Calculated properties

surface reaction CH3CH(C)NCHCNCCH2* + O* ⟶ CH3CH(C)NCHCNCCH* + OH* on the Ni(111) slab; optB88-vdW//rev-vdW-DF2 (remark: the same calculation in rev-vdW-DF2 missed its lab check); activation energy E_a (reference: reactants adsorbed separately) 1.03 eV
amorphous Ga2O3, Ga atom (with a share of the trapped electrons; neighbours O at 1.87, 1.88 and 1.95 Å; nearest metal Ga at 2.44 Å; 1.71 Å from the defect) at an O vacancy holding one H (charge -1; as H on metal; the missing O was bonded to 3 Ga; nearest metals Ga at 1.5 Å, Ga at 1.7 Å, Ga at 2.2 Å, Ga at 2.9 Å and Ga at 3.4 Å); r2SCAN (remark: not checked against measurements; a learned potential made the glass; metals trap two of the electrons, and in HSE06 such forms are almost never as stable as charge +1; includes a lasting rearrangement of the glass; without the cell's charged background, about 0.2 eV higher per unit of positive charge; with the core hole its sign may differ); initial-state Ga 1s core-level shift (CLS) from the mean Ga binding energy in the defect-free film -0.08 eV; Ga 1s BE shift (initial state only, same atom, defective minus pristine) -0.12 eV
third transition state in the aqueous cleavage of the Si-O bond of Si(OH)2-O in the ring Si(OH)2O(SiH2O)2 (a cluster model of strained SiO2) by water, 3 further explicit waters, in pure water, associative path; at this point: Si-O breaks and H transfer; ωB97M-V/SMD//B3LYP-D4; Wiberg bond index (WBI) for the Si-O bond to the departing group 0.38; IAO charge on the central Si atom 1.88 e; partial charge on the leaving oxygen from intrinsic atomic orbital analysis -0.91 e
amorphous InGaZnO4 with a low mass density of 5.24 g cm⁻³, O atom (bonded to 1 In, 1 Ga and 1 Zn; to 1 In and 2 Ga without the defect; 3.88 Å from the defect) at interstitial H (charge +1; as a hydroxyl; nearest metals Ga at 2.4 Å, Ga at 2.5 Å, Zn at 2.9 Å, Zn at 3.1 Å and Ga at 3.2 Å); r2SCAN (remark: such values missed their lab check; a learned potential made the glass); electric quadrupole coupling constant C_Q of the O-17 nucleus 3.16 MHz; asymmetry η_Q of the quadrupole coupling tensor 0.77
AlN (aluminum nitride), nearest-neighbor Vac(Al)–H(i) pair, charge 0, Cs symmetry, local vibrational mode: the 2nd highest of 3, a bend or wag of H across its bond to N; RPBE at r2SCAN's lattice (remark: the ground state's spin is unsure); ω_harm 928 1/cm
β-Si3N4(10-10) surface bearing 4.5 NH2 and 4.5 NH per nm², with adsorbed NH3, 0.76 intact molecules per nm²; ωB97M-V//r2SCAN+rVV10 (remark: not checked against measurements); adsorbate binding energy E_b (more negative = stronger binding) -0.38 eV
aqueous half-reaction [Ru(NH3)4(H2O)2]³⁺ + e⁻ ⇌ [Ru(NH3)4(H2O)2]²⁺; r2SCAN-D4/SMD//B3LYP-D4 with no outer waters and a literature proton hydration energy (remark: the same calculation in ωB97M-V/SMD missed its lab check; the method's mean absolute error on like measurements is 0.26 V); standard electrode potential vs SHE 0.05 V
a-InGaZnO (In:Ga:Zn = 3:1:2), O atom (bonded to 3 In and 1 Zn; 2.58 Å from the defect) at interstitial H (charge +1; as a hydroxyl; nearest metals In at 2.6 Å, In at 2.6 Å, In at 2.7 Å, In at 3.1 Å and In at 3.3 Å); r2SCAN (remark: not checked against measurements; a learned potential made the glass; without the cell's charged background, about 0.2 eV higher per unit of positive charge; with the core hole its sign may differ); initial-state O 1s core-level shift (CLS) from the mean O binding energy in the defect-free film -0.46 eV; O 1s BE shift (initial state only, same atom, defective minus pristine) 0.08 eV
ScNi2In (space group Fm-3m); r2SCAN + spin-orbit coupling (remark: not checked against measurements); areal ballistic conductance for transport normal to the (001) plane 0.733 ×10¹⁵ S/m²; areal ballistic conductance for transport normal to the (110) plane 0.818 ×10¹⁵ S/m²; areal ballistic conductance for transport normal to the (111) plane 0.877 ×10¹⁵ S/m²; orientation-averaged ballistic conductance per unit area 0.814 ×10¹⁵ S/m²
otherwise H-covered Si(001)-2×1 with rebonded SB steps, reaction SiHCl3(g) → SiCl3* + H* (dissociative adsorption) at the two atoms of the upper terrace's last dimer (bare Si and bare Si), 4.73 nm² cell; HSE06-D3(BJ)//r2SCAN+rVV10 with a ωB97M-V cluster correction (remark: r2SCAN+rVV10 missed its lab check on barriers); ΔE‡ measured from the infinitely separated reactants 0.00 eV; energy barrier of the reverse step 2.59 eV
one Na atom on a perfect, vacancy-free 1H-MoS2 ML sheet (freestanding), where the atom settles on the sheet; r2SCAN+rVV10 (remark: this method missed its lab check); d_⊥ from the sheet mid-plane 3.59 Å
thermal atomic layer deposition of TiSi2 on the Si-terminated (111) surface of C54-TiSi2 by sequential exposure to TiI4, Si2Cl6 and H2, doses: 10 Pa for 2 s then 100 Pa for 10 s then 100 Pa for 10 s, with 5 s purges; a mean-field microkinetic model on r2SCAN+rVV10//rev-vdW-DF2 (worse than guessing on published processes) (remark: this model missed its lab check; saturation is unsure, as dense layers rebuild the surface; no growth of TiSi2; that may be false, as this functional puts deposition too far uphill); net Si gain per ALD cycle at a substrate temperature of 100 °C 0.00 atoms/nm²; net Ti gain per ALD cycle at a substrate temperature of 100 °C 0.00 atoms/nm²; net Si gain per ALD cycle at a substrate temperature of 200 °C 0.00 atoms/nm²; net Ti gain per ALD cycle at a substrate temperature of 200 °C 0.00 atoms/nm²; net Si gain per ALD cycle at a substrate temperature of 300 °C 0.12 atoms/nm²; net Ti gain per ALD cycle at a substrate temperature of 300 °C 0.11 atoms/nm²